Calculated properties

Within HSE06, MnPt<sub>6</sub>Ni intermetallic in P4/mmm is found to have a computed band gap of 0.00 eV. Fe5RuPd4 in Cmmm (-3% biaxial strain in the (100) plane, other dimensions held) was studied in r2SCAN, where its computed band gap equals 0.00 eV. Within HSE06, Ta<sub>2</sub>TiSiC<sub>4</sub> in P3m1 is found to have a computed band gap of 0.00 eV. the barium hafnium oxide Ba<sub>4</sub>Hf<sub>3</sub>O<sub>10</sub> in I4/mmm (uniaxial strain ∥ [001]: -3%) was studied in HSE06, where its computed band gap equals 5.03 eV. the zinc aluminum tin oxide ZnAl<sub>2</sub>SnO<sub>6</sub> in R3 (R3 configuration, 100% heteroatomic pairs) was studied in HSE06, where its computed band gap equals 4.59 eV. Within MVS, V<sub>3</sub>Ru<sub>2</sub> intermetallic in P4/mmm is found to have a computed band gap of 0.00 eV. Within r2SCAN, CsBiSSe in R3m is found to have a computed band gap of 1.48 eV. Within WC, Co<sub>4</sub>Pd<sub>5</sub>PtNi<sub>2</sub> intermetallic in P1 (P1 configuration, 40% heteroatomic pairs) is found to have a computed band gap of 0.00 eV. Within AM05, Ge4SeSTe2 in I-4 is found to have a computed band gap of 0.00 eV. Within AM05, Ag<sub>2</sub>CrSe<sub>2</sub>F in Pmmn (FM ordering) is found to have a computed band gap of 0.00 eV. the calcium mercury zinc silicide CaHgZnSi<sub>2</sub> in I-4m2 was studied in HSE06, where its computed band gap equals 0.00 eV. Bi<sub>2</sub>Sb<sub>2</sub>STe<sub>5</sub> in R3m was studied in PBEsol0, where its computed band gap equals 1.26 eV. Within HSE06, the magnesium titanium tin oxide Mg<sub>4</sub>TiSnO<sub>8</sub> in P-1 ((001) biaxial strain, ε<sub>∥</sub> = -1.5%, ε<sub>⊥</sub> = 0) is found to have a computed band gap of 4.41 eV. Within SCAN+rVV10, PbSn2MgS4 in P2/m is found to have a computed band gap of 0.00 eV. In6AlAsP2Sb4 in Cm was studied in HSE06, where its computed band gap equals 0.49 eV. B<sub>8</sub>AsP<sub>3</sub>Sb<sub>4</sub> in C2 was studied in SOGGA11, where its computed band gap equals 0.60 eV.